Computed values

| Formula | Symmetry | Theory | Remark | Maximum zone-center phonon frequency (no LO-TO splitting) [cm^-1] |
|---|---|---|---|---|
| orthorhombic ordered Ga0.6Al0.4P0.8Sb0.2 | Imm2, orthorhombic | PET-OMAD-S (machine-learned potential) | without LO-TO splitting | 431 |
| trigonal IrKO2 | P-3m1, trigonal | Hartree-Fock+SOC | without LO-TO splitting | 544 |
| orthorhombic GaIrLaSi | Cmcm, orthorhombic | MACE-MPA-0 (machine-learned potential) | without LO-TO splitting | 297 |
| tetragonal Cd2ZnRh4Fe | P4/mmm, tetragonal | MACE-MPA-0 (machine-learned potential) | not the ground state; without LO-TO splitting | 212 |
| rhombohedral NiLaO2 | R-3m, rhombohedral | MACE-MPA-0 (machine-learned potential) | without LO-TO splitting | 644 |
| orthorhombic Lu5N3O3 | Pmm2, orthorhombic | DFT (PBEsol) | without LO-TO splitting | 712 |
| orthorhombic InCuAu2 | Pmmn, orthorhombic | PET-OMAD-S (machine-learned potential) | without LO-TO splitting | 171 |
| orthorhombic Au3Ni5 | Cmmm, orthorhombic | SevenNet-0 (machine-learned potential) | without LO-TO splitting | 201 |